DFT results

Mg2Hf2ZrTiO10 (space group Cm) was studied in LDA (remark: doubtful: it includes the strain energy of another functional's geometry), where its formation energy referenced to the Amm2 phases of MgHfTiO5 and MgHfZrO5 equals 2.735 meV per atom.